Q: What does r2SCAN molecular dynamics give for a recoiling In atom in InP (F-43m) (bonded to 4 P, 144-atom cell at 0 K, kicked along [-1 -0.72 0.65], 11° from pointing at a bonded neighbour, on a line that passes 0.5 Å from the P atom 2.5 Å ahead, one trajectory after a recoil of 17.2 eV)?
A: The number of indium vacancies remaining is 0.00, the number of phosphorus vacancies remaining is 1, the final count of defect atoms (interstitials + shifted atoms + antisites) is 2, the number of atoms relocated to another lattice site of their own species is 0.00 and the distance between the initial and final positions of the primary knock-on atom (PKA) is 0.4 Å.